Formula  System  Functional  Remark  Thermodynamically stable charge state for all Fermi levels in the gap of amorphous InGaZnO₄ [e]
Ga-site Hf near the a-HfO₂/a-InGaZnO₄ interface  6.1 Å into the amorphous InGaZnO4 from interface 1, at a site bonded to 4 O  HSE06  one site in one model; shallow levels aren't counted  1
O_i near the amorphous SiO₂/amorphous InGaZnO₄ interface, model 2  5.1 Å into the amorphous SiO2 from interface 1, bonded to 2 Si at charge 0  TASK  one site in one model; shallow levels aren't counted; the defect moves or rebonds away from this site  0.00
Ga-site Sn near the a-Al₂O₃/a-InGaZnO₄ interface  0.4 Å into the amorphous InGaZnO4 from interface 2, at a site bonded to 5 O  TASK  one site in one model; shallow levels aren't counted  1